Computed values

r2SCAN+U gives NaAlVCl6 (sodium aluminum vanadium chloride) [P-31c, trigonal] a formation enthalpy of -1.8 eV/atom.
r2SCAN gives Na2CrVN4 (sodium chromium vanadium nitride) [I-4, tetragonal] a formation enthalpy of -0.7 eV/atom.
r2SCAN gives SnNb2O6 [R3] a formation enthalpy of -2.6 eV/atom.
r2SCAN+rVV10 gives In3S4 (indium sulfide) [P-43m, cubic] a formation enthalpy of -0.6 eV/atom.
r2SCAN predicts that Ba2YCu2InO7 [P4/mmm, tetragonal] has a formation enthalpy of -2.2 eV/atom.
r2SCAN gives ScCoAs (scandium cobalt arsenide) [Pnma, orthorhombic] a formation enthalpy of -0.9 eV/atom.
r2SCAN gives intermetallic Ca2Zn5In [Cmcm, orthorhombic] a formation enthalpy of -0.3 eV/atom.
r2SCAN+rVV10 predicts that RbAgCdBr4 (rubidium silver cadmium bromide) [P2_1/m, monoclinic] has a formation enthalpy of -1.1 eV/atom.
r2SCAN gives BaSrNbO4 (barium strontium niobium oxide) [I4mm, tetragonal] a formation enthalpy of -3.0 eV/atom.
r2SCAN+rVV10 predicts that Na3TaSeS3 [R3m, rhombohedral] has a formation enthalpy of -1.2 eV/atom.
r2SCAN+U gives Ag2CoPdF6 [P-1] a formation enthalpy of -1.6 eV/atom.
r2SCAN gives LaRhIn4 [Pmma] a formation enthalpy of -0.6 eV/atom.
r2SCAN+U+rVV10 predicts that BaMnO2At [Cmcm] has a formation enthalpy of -2.2 eV/atom.
r2SCAN gives ThPu2C2 (thorium plutonium carbide) [R-3m, rhombohedral] a formation enthalpy of -0.3 eV/atom.
r2SCAN+U predicts that Li4Co3O7 (lithium cobalt oxide) [P-1, triclinic] has a formation enthalpy of -1.7 eV/atom.
r2SCAN+rVV10 predicts that C15H12FN3O2 [P-1, triclinic] has a formation enthalpy of -0.2 eV/atom.